First-principles data

With r²SCAN+rVV10, we obtain for Fe₃Co₃Ni (I4mm, tetragonal) a magnetization M of 2.06 μ_B/atom.
Calculations on KU2Se6 (Immm) with DFT-LDA yield a near-Fermi-level density of states (DOS, window half-width ≈ 0.4 eV) of 1.387 states/eV per atom, a degree of spin polarisation around EF of 82.48 % and a largest atomic spin magnetic moment of 1.792 μB.
Calculations on Co₂BiO₆ (P-31m, trigonal) with PET-OMat-S (machine-learned potential) yield an elastic tensor component C44 of 80.86 GPa, a ν (Hill average) of 0.255, a polycrystalline P-wave velocity of 5.542 km/s, an aggregate shear-wave velocity VS of 3.179 km/s and a θD^el of 474.1 K.
With PET-OMat-S (machine-learned potential), we obtain for HfTiCu (I4mm, tetragonal) a modulus of rigidity (Hill average) of 52.00 GPa, an E_VRH of 135.6 GPa, an elastic tensor component C11 of 184.7 GPa, an elastic tensor component C12 of 63.83 GPa, an elastic tensor component C13 of 96.22 GPa and an elastic tensor component C33 of 156.8 GPa.
Calculations on a (10-10) film of Nb2Co3Sn (about 9 Å thick (on the ordered crystal's own axes), with Rh for the outermost Co) with DFT (PBEsol) yield a mean nearest-neighbour distance of 2.392 Å, a geometric thickness (center to center of the outermost atoms) of 7.676 Å and a first-neighbor distance from a substitutional site to the film's host atoms of 2.543 Å.
With rev-vdW-DF2, we obtain for a neutral As-site vacancy (VAs) in SrCaMgPAs (Cmc2₁, orthorhombic) (supercell size: 60 atoms, reference: pure elements) (remark: doubtful: it includes the strain energy of another functional's geometry) an energy of formation of 3.93 eV.
Calculations on neutral antisite Zn on the Nb sublattice (ZnNb) in TiNbPdZn (P4mm, tetragonal) (supercell size: 32 atoms, reference: pure elements) with HSE06 hybrid DFT (remark: doubtful: it includes the strain energy of another functional's geometry) yield an energy of formation of -0.04 eV.
With PET-OMat-S (machine-learned potential), we obtain for Y₂Ni₆AlTl₃ (C2/m, monoclinic) a V/N of 17.4 A^3/atom.
With PET-OMat-S+D3(BJ) (machine-learned potential), we obtain for ordered ScSbSe₀.₅S₂.₅ (Pm, monoclinic) a modulus of rigidity (Hill average) of 18.50 GPa, an E_VRH of 47.84 GPa, a highest Γ-point phonon frequency of the simulation cell of 315.4 cm^-1, a formation energy referenced to the P21/m phases of ScSbSe₃ and ScSbS₃ of 0.243 meV per atom and a ν (Hill average) of 0.292.
With r²SCAN+D3(BJ)-ATM, we obtain for Ti₃Au₃Zn₃AlGa₂ (P-1, triclinic) a heat of formation of -0.39 eV per atom.
Calculations on a 2D sheet of SbAsO₃ (P2₁/c, monoclinic) (3 layers thick) with HSE06+D3 yield an ionisation energy of 6.50 eV.
Calculations on the (100) surface of TiNb₄ (C2/m, monoclinic) (20.2 Å thick film) with SG4 yield a vacuum work function of 3.64 eV.
With HSE06 hybrid DFT, we obtain for the (001) surface of Ra₂AuO₃ (Immm, orthorhombic) (20.1 Å thick film) a near-Fermi-level density of states (DOS, window half-width ≈ 0.2 eV) of 0.060 states/eV per atom.
Calculations on substitutional N on the H site (NH) (1-fold site) in Ca₄Rh₃H₁₂ (Im-3m, cubic) (on 1 of 24 sublattice sites) with SevenNet-0 (machine-learned potential) yield a substitutional energy of 1.09 eV.
With HSE06 hybrid DFT, we obtain for substitutional Si on the N site (SiN) (next to 1 Al and 3 Ga) in ordered In₀.₁₂₅Ga₀.₆₂₅Al₀.₂₅N (P-4m2, tetragonal) (on 1 of 16 sublattice sites) a lattice parameter a of 6.511 Å, a unit-cell edge length c of 4.583 Å, an average distance from the dopant site to its 4 nearest neighbors of 2.286 Å and a volumetric strain based on volume per atom of 4.912 %.
Calculations on CaPbHgO₂Cl₂ (Cm, monoclinic) with DFT (PBEsol) yield a V/N of 20.3 A^3/atom.